Simulation summary

We ran SOGGA on YNiGe$_2$ (Cmcm, #63) and found that its calculated E$_g$ is 0.00 eV.
When Pt$_8$Ag (P$\bar{3}$1m, #162) is calculated with HSE06, the calculated E$_g$ is 0.00 eV.
When Mg3PdAl3Ge2 (P-62m) is calculated with MS-PBEl, the calculated E$_g$ is 0.00 eV.
We ran HSE06 on InGa$_5$N$_6$ (C2, #5) and found that its calculated E$_g$ is 2.46 eV.